Compound  Symmetry  Functional  Remark  Result  observed
ZrAgSn  Pnma  DFT-r2SCAN  -  N(E<sub>F</sub>) including spin-orbit coupling 0.38 per eV per atom  -
KCu2IBrCl  P21/m  r²SCAN+rVV10  -  hole effective mass m<sub>h</sub>* at 2° from [001] 2.7 m_e; hole mass along the b-axis 5.2 m_e; hole eff. mass (2° from bc-plane normal) 33 m_e  -
hexagonal Be<sub>2</sub>Ru  P6<sub>3</sub>/mmc, no. 194  DFT-r2SCAN  -  bulk modulus 211 GPa  -
tetragonal Br<sub>5</sub>Rb<sub>4</sub>Tl  I4/m, no. 87  r²SCAN+rVV10 shifted to the HSE06 gap  -  RI at 589 nm (polarization ⊥ c) 1.75; refractive index n in the crystallographic c direction at λ = 589 nm 1.77  -
Fr2TeS2  Cmc21  r²SCAN+rVV10  -  5s-projected electron count per Te site in the occupied bands 1.8; occupied Te 5s band center relative to the valence band maximum -11.21 eV; 5p-projected electron count per Te site in the occupied bands 3.9; 3p-projected electron count per S site in the occupied bands 4.9; occupied S 3p band center relative to the valence band maximum -2.01 eV  -
tetragonal AuGaNi<sub>2</sub>  P4/mmm, no. 123  DFT-r2SCAN  -  bare Drude plasma energy 2.50 eV; minimum principal-axis bare plasma energy ħω_p,min 2.30 eV; first (lowest) plasmon energy 14.52 eV; negative of the ratio of the real to the imaginary part of the permittivity at 633 nm 0.39; solar absorptance α<sub>s</sub> (opaque) 37 %; T<sub>vis</sub> of a 10 nm film 25 %  -
hexagonal Dy3CuSnSe7  No. 173  DFT-r2SCAN  4f levels left out  energy above the ground-state hull 30 meV atom⁻¹; ρ<sub>calc</sub> 6.97 g/cm3; formation energy per atom including spin-orbit coupling -1.481 eV/atom  density = 7.1505 g/cm³ (hexagonal, calculated from lattice parameters)
MnAu4Ga  P-1  DFT-r2SCAN  -  average volume of manganese atoms by Bader partitioning 11.1 Å3; average volume of gold atoms by Bader partitioning 19.5 Å3; average volume of gallium atoms by Bader partitioning 12.7 Å3  -